O vacancy in the vicinity of the a-In3GaZn2O8/a-HfO2 interface, site in the amorphous HfO2 film, 4.3 Å off interface 2, CN = 3 (Hf) by HISS (remark: one site in one model; one charge is only metastable; a lower structure may be missing; the same calculation in HSE06 missed its lab check) → defect level (+2/0) above EV of a-In3GaZn2O8 5.00 eV
InP, Li dopant on an In site, q = -2, n_def = 1 × 10²⁰ cm⁻³, no scattering by free carriers by PBEsol (partly with r2SCAN force constants) + T-matrix and Boltzmann transport (remark: the same calculation in r2SCAN missed its lab check on dopants that give free carriers; the defect's scattering is probably a little low; the change in the bonds probably reaches beyond the atoms calculated) → lattice thermal conductivity at 300 K with defect scattering from force-constant changes only 20.0 W/m·K
CNC(CH3)(O)NC on Rh(111) by optB88-vdW//rev-vdW-DF2 (remark: the same calculation in rev-vdW-DF2 missed its lab check) → formation energy ΔEf with respect to gaseous CH4, NH3, H2O and H2 6.18 eV
acid ionization of [Hf(OH)(H2O)7]³⁺ in water to H⁺ and the conjugate base [Hf(OH)2(H2O)6]²⁺ by ωB97M-V/SMD//B3LYP-D4 with no outer waters and a literature proton hydration energy (remark: this method missed its lab check; the method's mean absolute error on like measurements is 4.1 log units) → acid ionization constant (pK_a) at 25 °C -2.6, ΔrG° at 25 °C -14.8 kJ mol⁻¹
B in place of one Si atom 0.5 Å below the Si/Ti-terminated C54-TiSi2(131) surface, axes a < b < c by RPBE on rescaled rev-vdW-DF2 geometries (remark: the same calculation in rev-vdW-DF2 missed its lab check on pure metals; a host atom moved far off its site) → substitutional incorporation energy (B source: gaseous BH3 minus 3/2 H2, Si sink: crystalline Si) -0.07 eV, impurity segregation energy, E(this site) − E(same site type 4.6 Å deep) -0.92 eV
atomic Si adsorbed on Ru(0001) precovered with 15.7 Si per nm², 1.02 nm² cell by RPBE//rev-vdW-DF2 (remark: the same calculation in rev-vdW-DF2 missed its lab check on clean surfaces; the layer is metastable) → formation energy (reference species: SiH4(g), H2(g)) -0.24 eV, adsorption energy penalty vs. the clean surface (positive = weaker binding) 0.61 eV
all-amorphous Al2O3-on-SiO2 stack, Al atom (bonded to 4 O at 1.74 to 1.82 Å; 4.7 Å from the defect's centre; 1.9 Å into the amorphous Al2O3 from the interface) at interstitial H (charge +1; 1.9 Å into the amorphous SiO2 from the interface) in a stack by HSE06 ΔSCF (remark: atoms' shifts narrowly missed their lab check; one small model of the interface; the frozen core made Al's shifts 12% off in test molecules) → defect-induced shift in the Al 2p binding energy of the same atom 0.34 eV
the reaction CHCHC* → C2H2* + C* on Pt(111) by RPBE//rev-vdW-DF2 → activation barrier relative to the adsorbed reactant 1.30 eV
Mo(CO)6 on an amorphous SiO2 surface with an Si-CH3 density of 4.1 nm⁻², molecular adsorption, coverage 0.69 nm⁻² by r2SCAN+rVV10 (remark: one small patch, and a learned potential made the glass) → shortest adsorbate-surface O(ads)···Si(surf) contact (non-bonded) 3.50 Å, largest Mo-C bond length change upon adsorption 0.011 Å
monoclinic HfO2 [P21/c], N on O's site, charge 0, spin 1/2, on the O site with 3 Hf at a mean 2.08 Å, about C1 symmetry, nucleus: Hf with 6 O at 2.05 to 2.27 Å and 1 N at 2.11 Å, 2.11 Å from the atom with the most spin by HSE06 (remark: this charge is never the stable one) → atomic spin population (Voronoi partitioning) 0.006 electrons, local s-channel spin population (PAW-sphere projection) -0.001 electrons, atomic d spin population ρd (PAW sphere) 0.001 electrons
anatase-phase TiO2/ZrO2 superlattice with (001) interfaces, 1 and 1 cation planes in turn, stress-free, space group C2, the ideal anatase cell's axes a ≤ b, single domain at 0 K and fixed strain by LDA (remark: the same calculation in r2SCAN+rVV10 missed its lab check; the cell is polar, so this may be a frozen ferroelectric's response) → finite-field dielectric constant along the stacking direction between ±1 MV/cm 23.8, out-of-plane ΔP at E = 1 MV/cm 2.02 μC/cm2, capacitive energy density with an electric field of 1 MV/cm across the layers 1.01 J/cm³
InGaZnO4 in a low-density amorphous state at 5.53 g/cm³, Zn atom (bonded to 3 O and 1 H; to 4 O without the defect; 1.71 Å from the defect) at interstitial H (charge -1; as H on metal; nearest metals Zn at 1.6 Å, Zn at 1.7 Å, Zn at 2.5 Å, Zn at 2.9 Å and Zn at 3.1 Å) by LAK on r2SCAN geometries (remark: such values missed their lab check; a learned potential made the glass; usually not the lowest form at this charge; includes a lasting rearrangement of the glass) → ⁶⁷Zn NQCC (C_Q) 14.4 MHz
GaN(0001), with OH on three in four of the top Ga atoms and H2O on the rest, after replacing 2.9 OH per nm² by F, 1.05 nm² cell by r2SCAN+rVV10 (remark: the polar slab has an unscreened field; the starting surface has a lower form) → mean net atomic charge (Bader) of added F with 1 Ga neighbours -0.77 e, r(F-Ga), average bond length for added F atoms bonded to 1 Ga 1.793 Å
a-GaZnO (Ga:Zn = 5:1), O atom (of a hydroxyl; neighbours Ga at 1.82 Å (which has 4 O), Ga at 1.97 Å (6 O); H at 0.979 Å; 0.98 Å from the defect) at interstitial H (charge +1; as a hydroxyl; nearest metals Ga at 2.3 Å, Ga at 2.4 Å, Ga at 2.5 Å, Ga at 2.5 Å and Ga at 3.1 Å) by HSE06 ΔSCF on r2SCAN geometries (remark: a learned potential made the glass; without the cell's charged background, about 0.2 eV higher per unit of positive charge) → XPS chemical shift ΔEb of the O 1s level relative to its mean in the defect-free film 1.20 eV
aluminum vacancy on the Al/Lu-terminated (100) surface of Cu3Au-type Al3Lu, ideal bulk truncation, energetically most favorable termination by RPBE + transition-state theory with r2SCAN vibrations (remark: the same calculation in r2SCAN missed its lab check on pure metals' adatoms) → log10 of the single-defect diffusivity in cm² s⁻¹ at 300 °C -21.1, log10 of the surface mass-transport diffusivity δD (cm³/s) at 100 °C, stoichiometric crystal -54.1, log10 of the surface mass-transport diffusivity δD (cm³/s) at 300 °C, stoichiometric crystal -37.9, log10 of the surface mass-transport diffusivity δD (cm³/s) at 400 °C, stoichiometric crystal -33.4
gaseous Rh(hfac)(CO), name: carbonyl(hexafluoroacetylacetonato)rhodium by B2GP-PLYP-D3(BJ)//ωB97X-D3(BJ) (remark: not checked against measurements) → IE_v 8.77 eV, IE_ad 8.60 eV, electron affinity at the fixed neutral geometry 2.29 eV, adiabatic electron affinity (AEA) 2.62 eV, vertical photodetachment energy of the anion 3.23 eV
dissociation of adsorbed AlH3(N(CH3)3) into adsorbed AlH3 and adsorbed N(CH3)3 on Al/Co-terminated CoAl(110) by r2SCAN+rVV10//rev-vdW-DF2 (remark: the same calculation in rev-vdW-DF2 missed its lab check; it probably has a faster way to split; the slab's lower magnetic state isn't used) → activation barrier relative to the adsorbed reactant 0.88 eV, transition-state energy referenced to the vapour-phase reactant -3.04 eV
Si, defect pair of substitutional Au and substitutional N, charge -1, Cs symmetry, local vibrational mode: the highest of 2 by RPBE at r2SCAN's lattice → harmonic wavenumber for a supercell of 64 lattice sites with single-k-point sampling 628 cm-1
m-ZrO2, Mo dopant on a Zr site, total magnetic moment 0 μB for q = +2 and 1 μB for q = +1 by DD-r2SCAN (remark: such values missed their lab check) → vertical optical emission energy, conduction band to defect, charge +2 before capture 2.65 eV, E_abs for electron photoemission to the conduction band from q = +1 (vertical) 4.58 eV
N on O's site in amorphous In-Ga-Zn oxide (In:Ga:Zn = 4:1:1), mean over sites by DD-PBE0 (remark: a learned potential made the glass; not checked against measurements, and a related check on crystals missed; a single hole may be bound too weakly) → trap depth Ec − Et (+/0) 0.86 eV, trap depth Ec − Et (0/-) 0.73 eV, trap level Et − Ev (+/0) 2.10 eV, trap level Et − Ev (0/-) 2.25 eV
aqueous-phase reaction of HF2⁻ with SiH(OH)2-SiH3 (Si cluster model) that breaks the Si-Si bond, with 3 extra explicit water molecules and 1 M etchant, via an associative route by ωB97M-V/C-PCM//B3LYP-D4 (remark: this method missed its lab check) → activation free energy at 25 °C (largest rise from the reactants or any earlier minimum) 53.8 kJ mol⁻¹, per-bond log10 TST rate (rate in s⁻¹) for 1 M etchant at T = 25 °C 3.4
Al3Sc [Pm-3m], freestanding 1.02-nm-thick (100)-oriented thin film, 5-layer slab, Al-terminated on both sides by r2SCAN → electronic density of states at the Fermi energy, N(EF) 0.321 states/(eV atom)
TiSi [Pnma], Si vacancy by r2SCAN + defect scattering theory (remark: not checked against measurements; only the initial slope, as a whole at.% may add far less) → average residual resistivity per at.% over crystal directions, dilute limit 138 μΩ cm per at.%, a-axis residual resistivity per atomic percent in the dilute limit 146 μΩ cm per at.%, b-axis residual resistivity per atomic percent in the dilute limit 149 μΩ cm per at.%, specific residual resistivity along the c axis (dilute limit) 119 μΩ cm per at.%
AlCl3 adsorption complex on hydroxylated α-Al2O3(1-102) (4.1 terminal OH/nm², 4.1 bridging OH/nm²), molecular adsorption, coverage 0.82 nm⁻² by r2SCAN+rVV10 (remark: partly dissociated, with a bond stretched by over 18%; a bond of the surface opens) → shortest bond length between an Cl atom of the adsorbate and an Al atom of the surface 2.35 Å, shortest bond length between an Al atom of the adsorbate and an O atom of the surface 1.84 Å, shortest O-H···Cl hydrogen bond length, from surface H to acceptor Cl 2.22 Å, largest Al-Cl bond length change upon adsorption 0.433 Å
(2×2) phase of fcc-site O on Ir(111) at 1/4 ML coverage, Al atom (in CH3Al; bonded to C, and to O and 2 Ir of the surface) of reacted AlHMe2 (split into CH3Al (on Ir and O), H (on Ir) and CH3 (on O)), areal coverage of 0.98 per square nanometer by r2SCAN+rVV10 (remark: other products may be lower) → bond length d(Al-C) 1.94 Å, r(Al_ads–O_surf) 1.80 Å, shortest Al(adsorbate)–Ir(surface) bond length 2.50 Å, longest Al–Ir bond length to the surface 2.55 Å, height above the topmost non-hydrogen atom of the adsorbate-free surface 0.9 Å
gas-phase reaction MoO2Cl2 → MoOCl2 + O by a collision-limit estimate on PBE0-D3(BJ) (remark: not checked against measurements) → log10(k∞,max/s⁻¹) at 200 °C -44.8, log10(k∞,max/s⁻¹) at 300 °C -33.8, log10(k∞,max/s⁻¹) at 400 °C -26.1
4H-SiC [P63mc], Ir on Si's site, on the 2b site with 4 C neighbours at a mean 1.89 Å by r2SCAN (remark: the spin is unsure) → Ir local moment for q = -2 (PAW sphere) 1.15 μB
perovskite SrTiO3 with 6 Zr for Ti in 8 formula units, one quasi-random cell, stress-free by LDA (remark: not checked against measurements) → E − 0.25 E(perovskite SrTiO3) − 0.75 E(perovskite SrZrO3) 64.3 meV per formula unit
the aqueous cleavage of the Si-N bond of Si(NH2)3-NHSiH3 (a cluster model of silicon nitride) by HO2⁻ (keeping its O-O bond), 3 further explicit waters, etchant at 1 mol/L, associative path by ωB97M-V/SMD//B3LYP-D4 (remark: this method missed its lab check; the change with temperature is unreliable; ωB97M-V's Si-N barriers are far below those from measured etch rates) → activation free energy at 80 °C (largest rise from the reactants or any earlier minimum) 74.8 kJ mol⁻¹, per-bond log10 TST rate (rate in s⁻¹) for 1 M etchant at T = 80 °C 1.8
bare W(110), reaction [C5H13O2Si]* + Mo(CO)6 → [C5H13O2Si]Mo(CO)5* + CO at a full inhibitor layer of trimethoxy(propyl)silane (bound by Si(nPr)(OMe)3 → SiC5H13O2* + CH2O* + ½ H2; 2.0 per nm²), 1.48 nm² cell by rev-vdW-DF2//r2SCAN+rVV10 (remark: not checked against measurements; the separated products may be too high) → ΔEr for non-interacting reactants going to non-interacting products 1.32 eV
near-interfacial V_O defect containing 2 added H atoms, a-Al2O3 on a-In3GaZn2O8, 0.4 Å from interface 2 on the amorphous Al2O3 side by r2SCAN (remark: one site in one model; shallow levels aren't counted; the passivant doesn't stay bonded at the defect; the defect moves or rebonds away from this site; includes a wider rearrangement of the stack; its depth differs with its charge) → equilibrium charge state for EF = E_VBM of a-In3GaZn2O8 4 e, stable charge state at the CBM of amorphous In3GaZn2O8 2 e
zinc blende AlN with Zn on 8.33% of the cation sites and Hf on 8.33% of the cation sites, stress-free, one quasi-random Al40Zn4Hf4N48 cell by r2SCAN+rVV10 (remark: not checked against measurements) → ΔE relative to wurtzite 38.0 meV per formula unit